DFT results

## tetragonal Nb₁₂N₁₃ (niobium nitride) in I4̄m2, (001) slab, slab: large
RPBE results
ΔE_CO* (RPBE): -0.01 eV